Calculated properties

We ran DFT (r2SCAN) on Mo<sub>2</sub>NiP (space group I-42m) and found that its total magnetic moment per atom is 0.00 μB/atom.
When LaAg3Au (space group P21/m) is calculated with DFT (r2SCAN), the total magnetic moment per atom is 0.00 μB/atom.
We ran DFT-PBEsol on Sc<sub>2</sub>In<sub>4</sub>O<sub>9</sub> (space group P-3c1) and found that its total magnetic moment per atom is 0.00 μB/atom.
We ran r²SCANh on Cu8Ga7MoO16 (space group P1) (remark: the magnetic order is undecided) and found that its total magnetic moment per atom is 0.09 μB/atom.
We ran r²SCAN+rVV10 on NaGa<sub>2</sub>PSe<sub>2</sub> (space group I-4m2) and found that its total magnetic moment per atom is 0.00 μB/atom.
When CaZrN<sub>2</sub> (space group R-3m) is calculated with r²SCANh, the total magnetic moment per atom is 0.00 μB/atom.
We ran DFT (r2SCAN) on SrMg3Ga2 (space group C2/m) and found that its total magnetic moment per atom is 0.00 μB/atom.
When BaCoN (space group Pnma) is calculated with DFT (r2SCAN), the total magnetic moment per atom is 0.00 μB/atom.